First-principles data

## ZrSi$_2$C$_3$ (space group No. 44), ε_[010] = +1.5%, uniaxial
AM05 results
E$_{strain}$: 1.489 meV atom⁻¹
uniaxial stress (tension positive): 2.716 GPa

## Ba4Se3Te (space group I4/mmm), +1% uniaxial strain along [110], other dimensions held
PBEsol results
E$_{strain}$: 0.721 meV atom⁻¹
uniaxial stress (tension positive): 0.622 GPa

## Ca$_2$LaNbO$_6$ (space group No. 146), -1% (0001) biaxial strain
r²SCAN results
E$_{strain}$: 2.266 meV atom⁻¹
⟨σ$_∥$⟩ (tension positive): -2.542 GPa

## MgZnSeS (space group No. 1), +2.4% (001) biaxial strain, out-of-plane dimension fixed
PBEsol results
E$_{strain}$: 10.00 meV atom⁻¹
⟨σ$_∥$⟩ (tension positive): 2.909 GPa

## Pb$_2$SnS$_3$ (space group No. 71), +1.5% (010) biaxial strain, out-of-plane dimension fixed
BLYP results
E$_{strain}$: 4.507 meV atom⁻¹
⟨σ$_∥$⟩ (tension positive): 1.678 GPa

## tungstic oxide (space group No. 221), under +6.75% shear between [001] and [110]
r²SCAN results
E$_{strain}$: 14.59 meV atom⁻¹
shear stress: 5.079 GPa

## SnHfO$_3$ (space group No. 160), -4.5% (0001) biaxial strain
LDA results
E$_{strain}$: 53.52 meV atom⁻¹
⟨σ$_∥$⟩ (tension positive): -14.00 GPa

## Be$_3$MgSeTe$_3$ (space group No. 160), uniaxially strained by -2.4% along [0001], zero transverse strain
r²SCAN results
E$_{strain}$: 5.572 meV atom⁻¹
uniaxial stress (tension positive): -3.192 GPa

## Sc$_2$GaN$_3$ (space group No. 164), +1% (0001) biaxial strain
PBEsol results
E$_{strain}$: 3.052 meV atom⁻¹
⟨σ$_∥$⟩ (tension positive): 4.891 GPa

## zinc-blende BeS (space group F-43m), +0.75% biaxial strain in the (110) plane
SevenNet-0+D3(BJ) (machine-learned potential) results
E$_{strain}$: 0.961 meV atom⁻¹
⟨σ$_∥$⟩ (tension positive): 1.462 GPa

## In$_2$AlN$_3$ (space group No. 156), ε_[0001] = -1.5%, uniaxial
r²SCAN results
E$_{strain}$: 2.869 meV atom⁻¹
uniaxial stress (tension positive): -4.235 GPa

## NaAgF2 (space group P21/m), -1% uniaxial strain along [100]
CHGNet 0.3.0 (machine-learned potential) results
E$_{strain}$: 0.162 meV atom⁻¹
uniaxial stress (tension positive): -0.296 GPa

## Hf$_2$WAl$_3$ (space group No. 166), ε_[0001] = +3%, uniaxial
PET-OMAD-S (machine-learned potential) results
E$_{strain}$: 9.596 meV atom⁻¹
uniaxial stress (tension positive): 5.721 GPa

## Ta3N5 (space group Cmcm), +2.25% biaxial strain in the (010) plane, other dimensions held
PET-OMAD-S (machine-learned potential) results
E$_{strain}$: 22.21 meV atom⁻¹
⟨σ$_∥$⟩ (tension positive): 11.83 GPa

## SrCa$_2$SSe$_2$ (space group No. 71), -3.6% (001) biaxial strain, out-of-plane dimension fixed
PET-MAD-S 1.6 (machine-learned potential) results
E$_{strain}$: 28.48 meV atom⁻¹
⟨σ$_∥$⟩ (tension positive): -5.130 GPa

## galena (PbS) (space group Fm-3m), +3% shear strain between [110] and [001]
LDA results
E$_{strain}$: 1.043 meV atom⁻¹
shear stress: 0.519 GPa

## HgMg$_3$Se$_3$Te (space group No. 156), -2.4% (11-20) biaxial strain
PBEsol results
E$_{strain}$: 5.205 meV atom⁻¹
⟨σ$_∥$⟩ (tension positive): -1.150 GPa

## TaNbCo6 (space group Fm-3m), +3% biaxial strain in the (110) plane, other dimensions held
PET-OMat-S (machine-learned potential) results
E$_{strain}$: 30.59 meV atom⁻¹
⟨σ$_∥$⟩ (tension positive): 12.90 GPa

## K$_2$HgSnSe$_4$ (space group No. 121), +1.5% (001) biaxial strain
r²SCAN results
E$_{strain}$: 1.908 meV atom⁻¹
⟨σ$_∥$⟩ (tension positive): 0.682 GPa

## Ba$_3$CaTe$_4$ (space group No. 65), -2% (001) biaxial strain
optB88-vdW results
E$_{strain}$: 6.848 meV atom⁻¹
⟨σ$_∥$⟩ (tension positive): -1.420 GPa

## Sr$_2$SSe (space group No. 123), -2.25% (110) biaxial strain
r²SCAN results
E$_{strain}$: 12.89 meV atom⁻¹
⟨σ$_∥$⟩ (tension positive): -3.218 GPa

## LaNiAl$_4$Ge$_2$ (space group No. 166), +1% (0001) biaxial strain
MACE-MPA-0 (machine-learned potential) results
E$_{strain}$: 1.552 meV atom⁻¹
⟨σ$_∥$⟩ (tension positive): 1.242 GPa

## CsBeBrCl$_2$ (space group No. 9), ε_[100] = -1.2%, uniaxial
PET-OMat-S (machine-learned potential) results
E$_{strain}$: 0.199 meV atom⁻¹
uniaxial stress (tension positive): -0.163 GPa

## Mg6ZnO7 (space group I4/mmm), +2.4% biaxial strain in the (110) plane
PET-OMAD-S (machine-learned potential) results
E$_{strain}$: 9.607 meV atom⁻¹
⟨σ$_∥$⟩ (tension positive): 6.347 GPa